cubic Sr₆SnGeNF (F4̄3m, No. 216)
functional: evGW0@r2SCAN
computed band gap: 0.43 eV

MgSn (Pm-3m), on the lattice of InSn
functional: vdW-DF3-opt2
computed band gap: 0.00 eV

FeIr2Mg3 (P4/mmm)
functional: r2SCAN meta-GGA
remark: not the ground state
computed band gap: 0.00 eV

CaCu2Se2 (P-3m1)
functional: HSEsol
computed band gap: 1.86 eV

orthorhombic SiC (Imm2, No. 44)
functional: vdW-DF2
computed band gap: 1.31 eV
experimental value: SiC (hexagonal, P63mc): band gap 3.26 eV

cubic LiScNiSi (F4̄3m, No. 216), +2.4% biaxial strain in the (001) plane, other dimensions held
functional: Hartree-Fock
computed band gap: 3.40 eV

tetragonal LaMg₄Ge₃ (P4/mmm, No. 123), on the lattice of SrMg4Ge3
functional: DFT-LDA
computed band gap: 0.00 eV

AlGaN2 (P3m1), 3 + 3 superlattice
functional: DD-RSH-CAM
computed band gap: 4.69 eV

Li2HgSnSeTe3 (Cm), +1.6% uniaxial strain along [010]
functional: r2SCAN meta-GGA
computed band gap: 0.76 eV

tetragonal CaAgIn (I4/mmm, No. 139), on the lattice of CaMgIn
functional: r2SCAN meta-GGA
computed band gap: 0.00 eV

rhombohedral ordered Ba₀.₅Ca₀.₅ (R3̄m, No. 166)
functional: HSE03
computed band gap: 0.00 eV

Nb3TiC2Ge2 (P3m1)
functional: HSE06 hybrid DFT
computed band gap: 0.00 eV

TiSiO4 (Cmmm)
functional: HSE06 hybrid DFT
computed band gap: 2.66 eV

tetragonal CuAlSiSe₄ (I4̄, No. 82)
functional: DD-r2SCANH
computed band gap: 3.39 eV

monoclinic Cu₂HgGeSTe₂Se (Cm, No. 8), on the lattice of Cu2HgSiSTe2Se
functional: MS-PBEl
computed band gap: 0.00 eV

rhombohedral ordered Cd₀.₈Hg₀.₂S (R3m, No. 160), at 8 GPa
functional: TASK
computed band gap: 1.89 eV